{"formula": "the aqueous cleavage of the Ge-H bond of Ge(OH)3-H by OH⁻", "case": "3 further explicit waters, etchant at 1 mol/L, an alternative to the lowest path found, associative path", "xc": "LC-ωPBE-D3(BJ)/SMD//B3LYP-D4", "remark": "this method missed its lab check; ωB97M-V's barriers for Ge and SiGe are far above those from measured etch rates", "free energy of activation ΔG_act (25 °C, max. rise from reactants or any prior minimum) [kJ mol⁻¹]": 116.3}
{"formula": "the gas-phase reaction ZnMe(NHiPr) → ZnMe(NH2) + propene", "xc": "PBE0-D3(BJ)", "remark": "not checked against measurements", "reaction enthalpy at 298 K [kJ mol⁻¹]": 72.5, "entropy of reaction at 298 K and 1 bar [J/(mol K)]": 165}
{"formula": "Si(001)-(2×1) with all other surface sites capped by H", "case": "reaction NH3(g) → NH2* + H* (dissociative adsorption) at neighbouring atoms of two dimers in one row (bare Si and bare Si), 2.36 nm² surface cell", "xc": "transition-state theory on RPBE//r2SCAN+rVV10", "remark": "r2SCAN+rVV10 missed its lab check on barriers", "log k (base 10, s⁻¹) referenced to the adsorbed state, T = 400 °C": 10.6, "log k (base 10, s⁻¹) referenced to the adsorbed state, T = 600 °C": 11.1, "log k (base 10, s⁻¹) referenced to the adsorbed state, T = 800 °C": 11.4, "log k (base 10, s⁻¹) referenced to the adsorbed state, T = 1000 °C": 11.6}
{"formula": "amorphous gallium zinc oxide with an atomic Ga:Zn ratio of 5:1", "case": "O atom (bonded to 2 Ga and 1 Zn at 1.83 to 2.04 Å), undefected host, quenched structure no. 2", "xc": "LAK on r2SCAN geometries", "remark": "such values missed their lab check; a learned potential made the glass; the sign means little, as η is near 1", "¹⁷O quadrupole coupling C_Q (eQV_zz/h) [MHz]": -4.73}
{"formula": "N on O's site in amorphous In-Ga-Zn oxide (In:Ga:Zn = 5:1:3)", "case": "at an O site originally bonded to Zn at 1.99 Å, In at 2.05 Å, In at 2.09 Å", "xc": "r2SCAN", "remark": "a learned potential made the glass; not checked against measurements, and a related check on crystals missed; a single hole may be bound too weakly; one site in one model", "donor level (+1/0) below Ec [eV]": 1.03, "donor level (+1/0) above Ev [eV]": 0.05}
{"formula": "Mo(CH3)Cl4(a) → MoCl4(a) + CH3(a) on the molybdenum (321) surface", "xc": "rev-vdW-DF2", "remark": "this method missed its lab check; only an estimate, as no saddle converged", "energy barrier for the surface reaction from the adsorbed initial state [eV]": 0.18}
{"formula": "(-111) facet of monoclinic HfO2 hydroxylated to 2.3 terminal and 2.3 bridging OH sites per nm²", "case": "band of the antisymmetric C-H stretch of CH3 bonded to Si (6 modes per cell) at the reacting site after the step O-H* + SiMe3(NMe2) → O-SiMe3* + HNMe2, cell area 1.3 nm²", "xc": "r2SCAN+rVV10", "remark": "such values missed their lab check in r2SCAN+rVV10; the product may have lower forms", "min. harmonic freq. in the band [cm-1]": 3059, "maximum harmonic wavenumber among the band's modes [cm-1]": 3096, "harmonic IR band position for out-of-plane polarization [cm-1]": 3090, "harmonic IR band position for light polarized parallel to the surface [cm-1]": 3085}
{"formula": "(32-53) twin boundary in TaN with the WC structure", "xc": "r2SCAN", "remark": "a lower structure may exist", "smallest N-N interatomic spacing [Å]": 2.72, "d_min(N-Ta) [Å]": 1.96, "smallest Ta-Ta interatomic spacing [Å]": 2.70}
{"formula": "wurtzite AlN doped with 25% Sc on the cation sites", "case": "(0001) film, +3% epitaxial strain, one Al36Sc12N48 SQS supercell", "xc": "r2SCAN", "remark": "not checked against measurements", "static relative permittivity εr normal to c at constant strain": 9.61, "ε33^S (static)": 14.21}
{"formula": "an O dangling bond (backed by two Hf) with Cl in place of the O near the interface of amorphous HfO2 on monolayer WSe2", "case": "1.5 Å into the amorphous HfO2 from interface 1", "xc": "r2SCAN+rVV10", "remark": "one site in one model; not checked against measurements", "passivation reaction energy (negative if exothermic) exchanging atoms with Cl2 molecules and O2 molecules (Fermi level at mid-gap of monolayer WSe2) [eV]": 1.47}
{"formula": "hydroxylated α-quartz SiO2(0001) surface with a geminal silanol density of 9.7 OH/nm²", "case": "etch step (*O)2SiF2 + HF(g) + H2O(g) → (*O)SiF3 + *OH + H2O(g) (HF breaking the Si-O back bond, with H2O as the proton's relay), 1.44 nm² surface cell", "xc": "r2SCAN+rVV10", "remark": "the saddle covers only a later part of the step", "ZPVE correction to the activation barrier from the adsorbed state [eV]": 0.05, "ZPE(TS) − ZPE(separated reactants) [eV]": 0.23}
{"formula": "gas-phase ion-pair formation e⁻ + Mo(CO)5(CNMe) → Mo(CO)5⁺ + CNMe⁻ (as loosely held pieces) + e⁻", "case": "CNMe: methyl isocyanide", "xc": "PBE0-D3(BJ)//ωB97X-D3(BJ)", "remark": "not checked against measurements", "thermodynamic threshold energy at 0 K [eV]": 10.55}